DFT results

Q: What does DFT-PBEsol give for MnFeAl2Sn2 in P-4m2, tetragonal (-1.2% isotropic strain within the (001) plane)?
A: The ε_⊥ (normal to the (001) plane) is 0.754 %.

Q: What does DFT-r2SCAN give for WNbCo6 in P4/mmm, tetragonal (+2.4% isotropic strain within the (001) plane)?
A: The ε_⊥ (normal to the (001) plane) is -2.203 %.

Q: What does DFT-PBE give for NaGdO2 in I41/amd (+2% biaxial strain in the (001) plane)?
A: The ε_⊥ (normal to the (001) plane) is -2.434 %.

Q: What does DFT-PBEsol give for layered perovskite Sr2RuO4 in I4/mmm, tetragonal (-1.5% isotropic strain within the (001) plane)?
A: The ε_⊥ (normal to the (001) plane) is 0.848 %.

Q: What does DFT-PBEsol give for Mo4MnFeB4 in P4/m (+3% biaxial strain in the (001) plane)?
A: The ε_⊥ (normal to the (001) plane) is -2.310 %.

Task: estimate the DFT-PBE result for Ba2NbSnO6 in P4/mmm, tetragonal (+1.5% isotropic strain within the (001) plane).
Answer: ε_⊥ (normal to the (001) plane) -0.928 %

Q: What does DFT-PBE give for Pt2CuAl6 in I4/mmm (-0.75% biaxial strain in the (001) plane)?
A: The ε_⊥ (normal to the (001) plane) is 0.894 %.

Q: What does DFT-PBE give for NiCuAl2 in P4/mmm, tetragonal (+3% isotropic strain within the (001) plane)?
A: The ε_⊥ (normal to the (001) plane) is -3.848 %.

Task: estimate the DFT-PBEsol result for Cs2Cu2TiSe4 in P42/mcm, tetragonal (-3% isotropic strain within the (001) plane).
Answer: ε_⊥ (normal to the (001) plane) 2.712 %

Task: estimate the DFT-PBEsol result for Ir2Pd in I4/mmm, tetragonal (-1.6% isotropic strain within the (001) plane).
Answer: ε_⊥ (normal to the (001) plane) 1.699 %

Q: What does DFT-PBE give for Rb3TiF7 in P4/mbm, tetragonal (+1% isotropic strain within the (001) plane)?
A: The ε_⊥ (normal to the (001) plane) is -0.805 %.

Task: estimate the DFT-PBE result for NaLaRu2O6 in I-42m, tetragonal (+0.8% isotropic strain within the (001) plane).
Answer: ε_⊥ (normal to the (001) plane) -0.540 %

Task: estimate the DFT-PBEsol result for Ba2ZrTiO6 in P4mm, tetragonal (-3% isotropic strain within the (001) plane).
Answer: ε_⊥ (normal to the (001) plane) 3.074 %

Task: estimate the DFT-PBE result for SrNi2As2 in I4/mmm, tetragonal (+2.4% isotropic strain within the (001) plane).
Answer: ε_⊥ (normal to the (001) plane) -4.065 %

Task: estimate the DFT-PBE result for BaNi2P2 in I4/mmm, tetragonal (-2% isotropic strain within the (001) plane).
Answer: ε_⊥ (normal to the (001) plane) 2.448 %

Q: What does DFT-PBE give for tetrarooseveltite (BiAsO4) (+2% isotropic strain within the (001) plane)?
A: The ε_⊥ (normal to the (001) plane) is -2.086 %.

Task: estimate the DFT-PBEsol result for ordered Mg0.5Zn0.5O in P4/mmm, tetragonal (+1.5% isotropic strain within the (001) plane).
Answer: ε_⊥ (normal to the (001) plane) -1.238 %

Task: estimate the DFT (LDA) result for BaSrZr2O6 in P4/mmm, tetragonal (-4.5% isotropic strain within the (001) plane).
Answer: ε_⊥ (normal to the (001) plane) 2.415 %

Q: What does DFT-r2SCAN give for Si5C3Ge2 in I-4m2, tetragonal (-3% isotropic strain within the (001) plane)?
A: The ε_⊥ (normal to the (001) plane) is 2.795 %.

Task: estimate the DFT-PBEsol result for Y2AuCuSb4 in P-4m2, tetragonal (+1% isotropic strain within the (001) plane).
Answer: ε_⊥ (normal to the (001) plane) -1.305 %

Q: What does DFT (LDA) give for CrCoAs in P4/nmm, tetragonal (+3% isotropic strain within the (001) plane)?
A: The ε_⊥ (normal to the (001) plane) is -1.888 %.

Q: What does DFT-PBEsol give for Ti2Ga2SnGe in P4mm, tetragonal (-3.6% isotropic strain within the (001) plane)?
A: The ε_⊥ (normal to the (001) plane) is 1.841 %.

Q: What does DFT-PBE give for CsAgF3 perovskite (+4.5% isotropic strain within the (001) plane) (remark: doubtful)?
A: The ε_⊥ (normal to the (001) plane) is -1.989 %.

Q: What does DFT-PBEsol give for Co3Pt2Ni3 in P-4m2, tetragonal (+2% isotropic strain within the (001) plane)?
A: The ε_⊥ (normal to the (001) plane) is -2.252 %.